{"formula": "bulk CdTe (F-43m) in which 3.12% of the tellurium sites are occupied by nitrogen (impurity density 4.5×10²⁰ cm⁻³)", "case": "ordered neutral dopants, r2SCAN+rVV10 lattice parameters of the pristine host, spin-orbit coupling neglected", "xc": "DFT (r2SCAN)", "remark": "not checked against measurements", "carrier group velocity at the Fermi surface divided by that of the pristine host band, corrected for the array's zone folding": 0.94, "fraction of spectral weight remaining in the unfolded band at the Fermi surface (FS) [%]": 92, "N character of the band at the Fermi surface [%]": 1.7, "percentage contribution of the replaced atom to the undoped band at the Fermi level [%]": 2.6}
{"formula": "heavily magnesium-doped GaP (F-43m, 1.5×10²¹ dopant atoms/cm³ on 6.25% of the gallium sites)", "case": "neutral dopants in a periodic supercell, undoped r2SCAN lattice parameters, without SOC", "xc": "LAK on r2SCAN geometries", "remark": "not checked against measurements", "carrier group velocity at the Fermi surface divided by that of the pristine host band, corrected for the array's zone folding": 0.91, "fraction of spectral weight remaining in the unfolded band at the Fermi surface (FS) [%]": 83, "Mg character of the band at the Fermi surface [%]": 1.3, "percentage contribution of the replaced atom to the undoped band at the Fermi level [%]": 1.7}
{"formula": "2H-WS2:Se (P63/mmc, 6.25% S-site substitution, [Se] = 2.3×10²¹ cm⁻³)", "case": "layered crystal in bulk form, neutral dopant superlattice, r2SCAN+rVV10 cell parameters of the undoped host, SOC excluded", "xc": "r2SCAN on r2SCAN+rVV10 geometries", "remark": "not checked against measurements", "zone-folding-corrected conduction-band group velocity relative to the undoped band's, at the Fermi level that one electron per dopant would give": 1.04, "spectral weight of the unfolded conduction band at the level corresponding to one electron per dopant [%]": 99, "Se character of the CB (at E_F for 1 e⁻ per dopant) [%]": 2.8, "host CB weight on the substitution site before doping (at E_F for one electron per dopant) [%]": 2.6}
{"formula": "BP (F-43m) with Se on 6.25% of the P sites (2.7×10²¹ cm⁻³)", "case": "periodic array of neutral dopants, at the undoped r2SCAN lattice, no spin-orbit coupling", "xc": "DFT (r2SCAN)", "remark": "not checked against measurements", "carrier group velocity at the Fermi surface divided by that of the pristine host band, corrected for the array's zone folding": 0.98, "fraction of spectral weight remaining in the unfolded band at the Fermi surface (FS) [%]": 91, "Se character of the band at the Fermi surface [%]": 6.9, "percentage contribution of the replaced atom to the undoped band at the Fermi level [%]": 3.9}
{"formula": "heavily magnesium-doped BAs (F-43m, 1.1×10²¹ dopant atoms/cm³ on 3.12% of the boron sites)", "case": "neutral dopants in a periodic supercell, undoped r2SCAN lattice parameters, without SOC", "xc": "LAK on r2SCAN geometries", "remark": "not checked against measurements; the mass is rough, as the band is strongly mixed", "carrier group velocity at the Fermi surface divided by that of the pristine host band, corrected for the array's zone folding": 0.86}